Ga3Al2P2Sb3 (R3m), +4.5% shear strain between [11-20] and [1-100]
functional: HISS
calculated E_g (direct): 0.930 eV
strain energy per atom: 7.677 meV per atom
tangential stress: 2.192 GPa

yttrium aluminum nitride (YAlN2) (P3m1, #156)
functional: MS2
m_h* (harmonic average over directions): 1.828 mₑ